When Nb5CuAl4 (P4/mmm) is calculated with HSE06, the calculated electronic band gap is 0.00 eV.

We ran HSE06@PBE on α-aluminium fluoride and found that its calculated electronic band gap is 10.18 eV. Experimentally, it has a band gap of 11.0 eV (approximate value).

When GdScO3 (P63/mmc) is calculated with HSE06, the calculated electronic band gap is 4.70 eV.

When In4SiS3 (Pmmm) is calculated with HISS+SOC, the calculated electronic band gap is 0.00 eV.

When CaS2C2O6F6 (R-3) is calculated with HSE06+D3(BJ), the calculated electronic band gap is 8.51 eV.

We ran LDA on Ni2AgCu5 (Pmm2) (uniaxial strain ε = -3% along [100]) and found that its calculated electronic band gap is 0.00 eV.

We ran HSE06 on CaAg6Sn2 (P4/mmm) (using the SrAg6Sn2 cell parameters) and found that its calculated electronic band gap is 0.00 eV.

When KSbSeTe (R3m) is calculated with LMBJ, the calculated electronic band gap is 1.23 eV.

We ran HSE06 on SbIn3S4Te2 (Cm) (uniaxial strain ε = +0.8% along [001]) and found that its calculated electronic band gap is 2.30 eV.

We ran SOGGA on L21 TiCu2Al and found that its calculated electronic band gap is 0.00 eV.

We ran LDA on TaTiNbMo3 (P2/m) and found that its calculated electronic band gap is 0.00 eV.

When CCl3F3Si (C2/m) (uniaxial strain ε = +1.6% along [100]) is calculated with HSE06+D3, the calculated electronic band gap is 7.88 eV.

We ran OFR2 on RuCoAg2Al6 (P3m1) and found that its calculated electronic band gap is 0.00 eV.

We ran SCAN+rVV10 on Ir4B (R-3m) and found that its calculated electronic band gap is 0.00 eV.

When BaSrSnBiO6 (F-43m) is calculated with HSE06, the calculated electronic band gap is 0.00 eV.

When Zn2PtO4 (Cmmm) is calculated with mBJ, the calculated electronic band gap is 3.09 eV.